r²SCAN gives TiN (space group R3m) an interband ε2 (3 eV) of 7.6 and an interband ε2 (5 eV) of 7.5.
r²SCAN predicts that La2MgAu4Ga3 (space group P-4m2) has an interband ε2 (3 eV) of 9.8 and an interband ε2 (5 eV) of 8.1.
r²SCAN predicts that MgPd3Ag2 (space group Cmmm) has an interband ε2 (0.5 eV) of 21, an interband ε2 (0.75 eV) of 25, an interband ε2 (1 eV) of 26, an interband ε2 (1.25 eV) of 24, an interband ε2 (1.5 eV) of 22 and an interband ε2 (2 eV) of 16.
r²SCAN predicts that Zr4C2SbP (space group P-6m2) has an interband ε2 (3 eV) of 11 and an interband ε2 (5 eV) of 9.7.
r²SCAN gives Nb2VGa2 (space group P4/mbm) an interband ε2 (0.5 eV) of 58, an interband ε2 (0.75 eV) of 42, an interband ε2 (1 eV) of 32, an interband ε2 (1.25 eV) of 27, an interband ε2 (1.5 eV) of 25 and an interband ε2 (2 eV) of 20.
r²SCAN predicts that Sc4GaSe2S (space group P2/m) has an interband ε2 (0.5 eV) of 16, an interband ε2 (0.75 eV) of 18, an interband ε2 (1 eV) of 17, an interband ε2 (1.25 eV) of 16, an interband ε2 (1.5 eV) of 14 and an interband ε2 (2 eV) of 10.
r²SCAN predicts that La2Pd4ZnAl3 (space group P-4m2) has an interband ε2 (3 eV) of 6.1 and an interband ε2 (5 eV) of 5.7.
r2SCAN+rVV10 gives TiSe2 (space group R-3m) an interband ε2 (3 eV) of 5.8 and an interband ε2 (5 eV) of 8.6.